{"compound": "AlH2(N(CH3)2) adsorbed on Al/Cu-terminated θ-CuAl2(101)", "method": "detailed balance with unit sticking on r2SCAN+rVV10//rev-vdW-DF2", "remark": "the same calculation in rev-vdW-DF2 missed its lab check on binding energies", "log10 of the thermal desorption rate constant k_des in s⁻¹ at 200 °C": -6.8, "log10 of the thermal desorption rate constant k_des in s⁻¹ at 300 °C": -2.5, "log10 of the thermal desorption rate constant k_des in s⁻¹ at 400 °C": 0.4}
{"compound": "Al(N(CH3)2)I2 adsorbed on Al/Cu-terminated η2-CuAl(001) (axes b < c < a)", "method": "detailed balance with unit sticking on RPBE//rev-vdW-DF2", "remark": "the same calculation in rev-vdW-DF2 missed its lab check on binding energies", "log10 of the thermal desorption rate constant k_des in s⁻¹ at 200 °C": 3.9, "log10 of the thermal desorption rate constant k_des in s⁻¹ at 300 °C": 6.4, "log10 of the thermal desorption rate constant k_des in s⁻¹ at 400 °C": 8.2}